bulk GaN (P63mc) in which sulfur occupies 2.78% of the nitrogen positions (impurity density 1.2×10²¹ cm⁻³), periodic neutral impurities, r2SCAN lattice of the undoped host, spin-orbit coupling neglected by HSE06 on r2SCAN geometries (remark: not checked against measurements) -> penetration of the Fermi level into the conduction band of the impurity-free host with as many electrons in a uniform positive background 1.370 eV
F-43m InAs containing 5.6×10²⁰ cm⁻³ of S_As defects (3.12% of As sites), ordered doping with neutral centers, lattice parameters constrained to undoped r2SCAN+rVV10 values, excluding spin-orbit coupling by r²SCAN (remark: not checked against measurements; the sampled k-points may miss some valleys) -> penetration of the Fermi level into the conduction band of the impurity-free host with as many electrons in a uniform positive background 1.312 eV
bulk ZnO (P63mc) in which bromine occupies 2.78% of the oxygen positions (impurity density 1.2×10²¹ cm⁻³), periodic neutral impurities, r2SCAN lattice of the undoped host, spin-orbit coupling neglected by HSE06 on r2SCAN geometries (remark: not checked against measurements) -> penetration of the Fermi level into the conduction band of the impurity-free host with as many electrons in a uniform positive background 1.214 eV
GaN (P63mc) with O on 2.08% of the N sites (9.2×10²⁰ cm⁻³), periodic array of neutral dopants, at the undoped r2SCAN lattice, no spin-orbit coupling by LAK on r2SCAN geometries (remark: not checked against measurements) -> E_F relative to the CB edge (undoped host, rigid bands, equal number of added electrons) 1.134 eV, electronic density of states at E_F from the undoped band structure, rigidly filled with the same number of conduction electrons 1.7e+21 per eV per cm³
cubic SiC (3C, F-43m) doped with 7.6×10²⁰ cm⁻³ Sb (1.56% of the C sites), periodic neutral impurities, r2SCAN lattice of the undoped host, spin-orbit coupling neglected by LAK on r2SCAN geometries (remark: not checked against measurements) -> E_F relative to the CB edge (undoped host, rigid bands, equal number of added electrons) 0.410 eV, electronic density of states at E_F from the undoped band structure, rigidly filled with the same number of conduction electrons 3e+21 per eV per cm³
2H-WS2 (P63/mmc) containing 2.3×10²¹ cm⁻³ substitutional Cl_S defects (6.25% of S sites), layered bulk, neutral dopants in a periodic supercell, undoped r2SCAN+rVV10 lattice parameters, without SOC by LAK on r2SCAN+rVV10 geometries (remark: not checked against measurements; dopant states pin the Fermi level, so the carrier count is an estimate) -> E_F relative to the CB edge (undoped host, rigid bands, equal number of added electrons) 0.240 eV, electronic density of states at E_F from the undoped band structure, rigidly filled with the same number of conduction electrons 1.5e+22 per eV per cm³
F-43m InP containing 7.3×10²⁰ cm⁻³ of Si_In defects (3.7% of In sites), ordered doping with neutral centers, lattice parameters constrained to undoped r2SCAN+rVV10 values, excluding spin-orbit coupling by HSE06 on r2SCAN geometries (remark: not checked against measurements; the sampled k-points may miss some valleys) -> penetration of the Fermi level into the conduction band of the impurity-free host with as many electrons in a uniform positive background 1.020 eV
3C-SiC (F-43m) with Te on 1.56% of the Si sites (7.6×10²⁰ cm⁻³), periodic array of neutral dopants, at the undoped r2SCAN lattice, no spin-orbit coupling by r²SCAN (remark: not checked against measurements) -> E_F relative to the CB edge (undoped host, rigid bands, equal number of added electrons) 0.643 eV, electronic density of states at E_F from the undoped band structure, rigidly filled with the same number of conduction electrons 4e+21 per eV per cm³
hexagonal ZnO (P63mc) in which Sb substitutes for 2.08% of the Zn (dopant concentration 8.8×10²⁰ cm⁻³), ordered doping, neutral 3m-symmetry centers, lattice parameters constrained to undoped r2SCAN values, excluding spin-orbit coupling by r²SCAN (remark: not checked against measurements; another form is close in energy, and other methods may prefer it) -> penetration of the Fermi level into the conduction band of the impurity-free host with as many electrons in a uniform positive background 1.064 eV
silicon (space group Fd-3m) with a substitutional arsenic concentration of 1.5×10²¹ atoms/cm³ (3.12 at.%), periodic neutral impurities, r2SCAN lattice of the undoped host, spin-orbit coupling neglected by TASK on r2SCAN geometries (remark: not checked against measurements) -> penetration of the Fermi level into the conduction band of the impurity-free host with as many electrons in a uniform positive background 0.366 eV
4H polytype of SiC (P6₃mc) in which antimony occupies 1.56% of the silicon sites (7.6×10²⁰ dopants per cm³), periodic neutral impurity centers of 3m symmetry, hexagonal site with a first shell of 4 C, pristine r2SCAN lattice vectors, non-SOC calculation by TASK on r2SCAN geometries (remark: not checked against measurements; another form is close in energy, and other methods may prefer it) -> E_F relative to the CB edge (undoped host, rigid bands, equal number of added electrons) 0.336 eV, electronic density of states at E_F from the undoped band structure, rigidly filled with the same number of conduction electrons 5.2e+21 per eV per cm³
4H-SiC (P63mc) with As on 1.56% of the C sites (7.6×10²⁰ cm⁻³), periodic array of neutral dopants, site beside 4 Si (hexagonal), at the undoped r2SCAN lattice, site symmetry 3m, no spin-orbit coupling by LAK on r2SCAN geometries (remark: not checked against measurements; another form is close in energy, and other methods may prefer it) -> penetration of the Fermi level into the conduction band of the impurity-free host with as many electrons in a uniform positive background 0.285 eV